Simulation summary

We ran BEEF-vdW on a Cl_i^{×} center in Li2AgMnCl6 [P1] (30-atom supercell, elemental reference states) (remark: doubtful: it includes the strain energy of another functional's geometry) and found that its formation energy is 1.62 eV.